First-principles data

- L12 Ni3Fe in Pm-3m, (111) surface, 8.2 Å film: PBE (remark: doubtful) spin polarisation in the vicinity of the Fermi level -64.97 %
- VCo2Sn in Fm-3m, (110) surface, 4.3 Å film: PBE spin polarisation in the vicinity of the Fermi level -1.23 %
- PdNi in P-6m2, (11-20) surface, 4.1 Å film: PBE spin polarisation in the vicinity of the Fermi level -71.13 %, largest local magnetic moment (spin contribution) 0.962 Bohr magnetons
- Co-Cu compound CoCu in P-6m2, No. 187, (11-20) surface, film 6.1 angstroms in thickness: PBEsol (remark: doubtful) spin polarisation in the vicinity of the Fermi level -73.31 %
- NiAs-type CrSb in P63/mmc, No. 194: PBE (remark: doubtful: a reported test of magnetic order or of stability may not show what is said of it) spin polarisation in the vicinity of the Fermi level 31.21 %
- hexagonal close-packed Ru, substitutional cobalt impurity, dopant: Co, 2.78%: PBE spin polarisation in the vicinity of the Fermi level -0.40 %
- vanadium selenide VSe2, ultrathin sheet: WC (remark: doubtful: the average over energy may be far from the value at the Fermi level itself, and can even change the other way) spin polarisation in the vicinity of the Fermi level 2.06 %
- ReWS3Se in P3m1, No. 156: PBE+D3(BJ) spin polarisation in the vicinity of the Fermi level 19.72 %, largest local magnetic moment (spin contribution) 0.313 Bohr magnetons